Simulation summary

PBEsol ΔSCF on HSE06 geometries run on Al2O3 on 4H-SiC(0001), C atom (bonded to 1 F at 1.48 Å and 3 Si at 1.88 to 1.90 Å; bonded to the added F; 1.1 Å into the 4H-SiC from the interface at the C face (000-1) of 4H-SiC) at a C dangling bond (backed by three Si) with added F (charge 0; 0.4 Å into the 4H-SiC from the interface at the C face (000-1) of 4H-SiC) in a stack (remark: atoms' shifts narrowly missed their lab check; one small model of the interface; includes a wider rearrangement of the stack) finished: XPS binding-energy shift of C 1s from the same atom's defect-free value = 2.12 eV, initial-state term of ΔEB(C 1s) relative to the same atom in the defect-free model = 2.14 eV, C 1s chemical shift due to final-state effects, relative to the same atom in the defect-free system = -0.02 eV
LAK on r2SCAN geometries run on amorphous oxide with a metal composition of In:Ga:Zn = 1:4:1, O atom (bonded to 2 In and 1 Ga; 3.78 Å from the defect) at interstitial H (charge -1; as a hydroxyl; nearest metals Ga at 2.3 Å, Zn at 2.6 Å, Ga at 2.6 Å, In at 2.8 Å and Zn at 2.9 Å) (remark: such values missed their lab check; a learned potential made the glass; metals trap two of the electrons, and in HSE06 such forms are almost never as stable as charge +1; includes a lasting rearrangement of the glass) finished: ¹⁷O quadrupolar coupling constant C_Q = 4.42 MHz
transition-state theory on r2SCAN+rVV10 run on single Pd atom adsorbed at a close-packed step of Au(100) (remark: this method missed its lab check on barriers) finished: per-path rate constant for adatom hopping on the terrace at 25 °C = 0.00098 s⁻¹, per-path rate constant for adatom hopping on the terrace at 100 °C = 1.3 s⁻¹, per-path rate constant for adatom hopping on the terrace at 250 °C = 4500 s⁻¹, per-path rate constant for adatom hopping on the terrace at 400 °C = 420000 s⁻¹
r2SCAN on HSE06 geometries run on wurtzite AlN [P63mc], Hf on Al's site next to interstitial N, charge +1, spin 1/2, about C1 symmetry, nucleus: Al with 4 N at 1.80 to 1.86 Å, 1.8 Å from the atom with the most spin finished: ²⁷Al quadrupolar coupling constant = 5.52 MHz, spin density integrated over the atom's Voronoi cell = 0.006 electrons